Simulation summary

AlIr2ZrY (I-4m2, no. 119)
functional: r2SCAN
N(E) within ~0.2 eV of EF: 0.713 states/eV per atom

Ti3TeSe5 (P31m, no. 157)
functional: rev-vdW-DF2
N(E) within ~0.2 eV of EF: 0.368 states/eV per atom

Ga6Ca (P4/mmm, no. 123)
functional: BLYP
N(E) within ~0.2 eV of EF: 0.316 states/eV per atom

VGeSb (I4mm, no. 107)
functional: GW (G₀W₀@PBEsol)
N(E) within ~0.2 eV of EF: 0.601 states/eV per atom
average vF: 4.257 10⁵ m/s

3R-niobium disulfide (R3m, no. 160)
functional: GFN1-xTB (tight binding)
remark: doubtful: it relaxed to a cell whose proportions differ from the given one's by over 8%
N(E) within ~0.2 eV of EF: 1.401 states/eV per atom
average vF: 1.160 10⁵ m/s

RuWTa4 (P4/mmm, no. 123)
functional: rev-vdW-DF2
N(E) within ~0.2 eV of EF: 0.513 states/eV per atom

NbMo5 (Cmmm)
functional: PBEsol
N(E) within ~0.2 eV of EF: 0.541 states/eV per atom
GH: 114.6 GPa
Young's modulus E in the Hill approximation: 300.2 GPa
Poisson's ratio (Voigt–Reuss–Hill average): 0.310
polycrystalline longitudinal sound velocity: 6.406 km/s
polycrystalline transverse sound velocity: 3.364 km/s

anti-ThCr2Si2-type BiLa2O2
functional: v2-sregTM
N(E) within ~0.2 eV of EF: 0.160 states/eV per atom

ZnPd3 (Pm-3m, no. 221), (001) plane strained biaxially by +1.5%
functional: LDA (VWN)
N(E) within ~0.2 eV of EF: 1.051 states/eV per atom
average vF: 3.489 10⁵ m/s

In2B3P2Sb3 (Imm2, no. 44)
functional: SCAN+rVV10
remark: doubtful
N(E) within ~0.2 eV of EF: 0.152 states/eV per atom

Au2Mo (Fd-3m, no. 227)
functional: r2SCAN-L
N(E) within ~0.2 eV of EF: 1.129 states/eV per atom

CsCl-type PdMn
functional: HSE06
remark: not the ground state
N(E) within ~0.2 eV of EF: 0.391 states/eV per atom
spin polarisation in the vicinity of the Fermi level: -27.87 %
largest local spin magnetic moment μ_spin: 4.497 μB
measured: PdMn (P4/mmm): ordered moment = 4.4 μB (for Mn, neutron diffraction)

In2Mg (R32, no. 155)
functional: LDA
remark: doubtful
N(E) within ~0.2 eV of EF: 0.375 states/eV per atom

Ga3InP2Sb2 (P3m1, no. 156), (0001) plane strained biaxially by +1.5%
functional: PBEsol
N(E) within ~0.2 eV of EF: 0.050 states/eV per atom
E_strained − E_unstrained: 4.741 meV per atom
average of the two in-plane principal stresses (tension taken as positive): 1.924 GPa

Au3Zr2Al (P4/mmm, no. 123)
functional: HSE06
remark: doubtful
N(E) within ~0.2 eV of EF: 0.544 states/eV per atom

RuMoTaHf (P4mm, no. 99)
functional: LDA
N(E) within ~0.2 eV of EF: 0.749 states/eV per atom
average vF: 4.019 10⁵ m/s

Al3B2P3Sb2 (R3m, no. 160)
functional: rMS-RPBEl
N(E) within ~0.2 eV of EF: 0.116 states/eV per atom

hcp iron, (11-20) plane strained biaxially by -0.75%
functional: LDA
N(E) within ~0.2 eV of EF: 1.110 states/eV per atom
average vF: 4.006 10⁵ m/s
E_strained − E_unstrained: 2.539 meV per atom
average of the two in-plane principal stresses (tension taken as positive): -5.707 GPa

Cu2AgSbTe4 (I-42m, no. 121), (110) plane strained biaxially by +1.5%
functional: PBEsol
N(E) within ~0.2 eV of EF: 0.311 states/eV per atom
E_strained − E_unstrained: 3.323 meV per atom
average of the two in-plane principal stresses (tension taken as positive): 1.205 GPa

Ag2Ti (P4/nmm, no. 129)
functional: HSE06
N(E) within ~0.2 eV of EF: 0.425 states/eV per atom

LiCuH (P4/mmm)
functional: r2SCAN
N(E) within ~0.2 eV of EF: 0.222 states/eV per atom
average vF: 8.502 10⁵ m/s
ħω_p (directional average): 6.966 eV
basal-plane Drude plasma energy ħω_p: 7.341 eV
unscreened plasma frequency along c: 6.146 eV
direction-averaged resistivity scaling figure of merit (ρ0λ): 9.192 10⁻¹⁶ Ω m²

SnAu3 (P6_3/mmc, no. 194)
functional: HSE06
N(E) within ~0.2 eV of EF: 0.280 states/eV per atom

NbPdGa (I4mm)
functional: HSE06
N(E) within ~0.2 eV of EF: 0.331 states/eV per atom
average vF: 5.753 10⁵ m/s

Sn2Rh (Fm-3m, no. 225)
functional: r2SCAN
N(E) within ~0.2 eV of EF: 0.365 states/eV per atom
average vF: 8.880 10⁵ m/s
GH: 34.08 GPa
Young's modulus E in the Hill approximation: 92.96 GPa
elastic constant C11: 163.1 GPa
elastic constant C12: 89.15 GPa